Calculated properties

CFBr₃ system under study by VASP (vdW-DF2) → crystal lattice energy 58.8 kJ/mol, molar volume 83.5 cm³/mol
10^17.3 cm⁻³ Ga-doped silicon grown at a temperature of 800 °C by HSE (25% exact exchange in Si, 33% in Ge) defect energies with mass action → log10 of the free hole concentration p in cm⁻³ 17.24
Pt/Ir/Pd(111) under −1.3% strain by RPBE → minimum site-exchange energy with the second layer 0.30 eV, dissolution potential 1.34 V
trigonal Li₃GdSi₂ [P3̄m1, no. 164] by r2SCAN → formation energy -0.33 eV atom⁻¹
tetragonal zinc cyanamide [I4̄2d, no. 122], (110) surface plane by r2SCAN+rVV10 → ionization potential (IP) 6.29 eV
HfO2: monoclinic HfO2 with 1 N, 1 Si and 1 H added, and 1 O removed, in charge state +2, structure 31a672 by our DFT code (PBEsol) → E_rel (start = 0) -1.43 eV
Ca in a 400 nm thick Ga₁₉In₁₇N₃₆ layer doped to 1 × 10¹⁷ cm⁻³ by VASP (PBE) → defect level above the VBM 0.1516 eV, log10 of the Shockley–Read–Hall lifetime -3.45 s, open-circuit voltage Voc 1.44 V, PV efficiency 17.9 %
trigonal BaCd₂P₂ [P3̄m1, no. 164], (0001) surface plane by r2SCAN+rVV10 → surface energy γ 0.71 J/m²
monoclinic Sr₃H₂(BH₄)₂F₂ [Cc, no. 9] by r2SCAN → formation energy -1.14 eV atom⁻¹
monoclinic ordered Ga₁.₅Al₀.₅O₃ [Cm, no. 8] by r2SCAN → net spin moment 0.00 μB/atom
monoclinic Sc₃IrGa₃Ge₂ [Pm, no. 6] by r2SCAN → net spin moment 0.00 μB/atom
rhombohedral ScSiS₃ [R3̄, no. 148] by r2SCAN → ion-clamped dielectric constant (r²SCAN) 5.92
hexagonal Bi₂Si₃O₉ [P6₃/m, no. 176] by r2SCAN → EST(h⁺) 0.31 eV, single-particle level of the hole polaron measured from the VBM 1.60 eV
MgTe, doped with 10^19.4 cm⁻³ N, grown at 300 °C with anion share 0.31 and 10^0 bar of hydrogen by VASP (PBEsol with hybrid band edges) → base-10 logarithm of the compensating charge per cubic centimeter 14.73, chemical potential excess over saturation 0.846 eV
PaAu2Al [Fm-3m] by r2SCAN → net spin moment 0.00 μB/atom
orthorhombic Fe₂PdCuSb₂ [Pmma, no. 51] by r2SCAN → max. atomic moment 2.88 μ_B, spontaneous magnetization 0.64 T, absolute value of the spin polarization at EF 20 %, ferromagnetic stabilization energy relative to the lowest competing magnetic order 13 meV per magnetic atom
tetragonal Ba₃ClF₅ [P4/mmm, no. 123] by r2SCAN → calculated density 4.68 g/cm^3, cohesive energy 5.15 eV atom⁻¹
orthorhombic Ta₂NbBi [Pmm2, no. 25], non-spin-polarized by r2SCAN+rVV10 → formation energy 0.01 eV atom⁻¹
orthorhombic Na₂PdP₂ [Cmcm, no. 63] by r2SCAN+rVV10 → average volume per atom 20.9 Å3/atom
trigonal RbY(SO₄)₂ [P3̄m1, no. 164] by r2SCAN → calculated density 2.94 g/cm^3, energy above the lowest-energy combination of other phases 25 meV per atom, cohesive energy 5.04 eV atom⁻¹
orthorhombic YIrGe₂ [Immm, no. 71] by r2SCAN → formation energy -0.88 eV atom⁻¹
orthorhombic KNb₂S₄ [Pmm2, no. 25], (010) surface plane by r2SCAN → surface energy γ 0.37 J/m²
rhombohedral Ba₂ZnTeO₆ [R3̄m, no. 166] by r2SCAN → net spin moment 0.00 μB/atom
LaPd [Fm-3m] by PBE → calculated density 7.35 g/cm^3, energy above the lowest-energy combination of other phases 72 meV per atom, cohesive energy 4.72 eV atom⁻¹, electronic DOS g(EF) 0.62 per eV per atom